First-principles data

According to r2SCAN meta-GGA, Al2Au2SSe3 in C2 has an avg. NN distance at the Au site (4 neighbors) of 2.700 Å.
According to DFT (PBEsol), HfNi2Ge2 in I4/mmm has a stiffness matrix element C33 of 255.6 GPa, a stiffness matrix element C44 of 66.50 GPa, a free-carrier plasma energy averaged over all directions of 5.076 eV, a ħω_p,ab of 4.402 eV, an intraband plasma energy for polarisation parallel to the c axis of 6.208 eV and an orientationally averaged ρλ figure of merit of 10.46 10⁻¹⁶ Ω m².
According to HSE06 hybrid DFT, GaZn2CuBa in Imm2 (using the BaAgZn2Ga cell parameters) has a theoretical band gap of 0.0 eV.
According to MN15, MgLi2Sr2O2Se2 in I4/mmm has a theoretical smallest direct gap of 5.255 eV.
According to DFT-LDA, Cd4SnSe5 in I-4 ((001)-plane biaxial strain: +2%) has a theoretical band gap of 1.4 eV.
At the DFT (PBEsol) level, Sc2S3 in R-3 (at p = 2 GPa) shows a static ε_r of 20.
At the HSE06 hybrid DFT level, Al3Ba3Ge2SbO14 in P321 (using the Ba3Ga3Ge2SbO14 cell parameters) shows a theoretical band gap of 5.3 eV.
At the r2SCAN meta-GGA level, InSr2NaI2Br4 in P1 shows an E_f of -1.9 eV per atom.
According to SevenNet-l3i5 (machine-learned potential), Cd4MgO5 in I4/m has a mean atomic volume of 13 Å³/atom.
According to PET-OMAD-S (machine-learned potential), AgGeP in R3m has a lowest zone-center optical phonon frequency (negative if imaginary) of 49.05 cm⁻¹.
At the revPBE0 level, InNaK2F6 in I4/m (using the Rb2NaInF6 cell parameters) (remark: without LO-TO splitting) shows a maximum zone-center phonon frequency (no LO-TO splitting) of 477 cm⁻¹.
According to HSE06+BSE, GeSi3O8 in Pmmm has a refractive index n at 589 nm with electron-hole interaction of 1.856.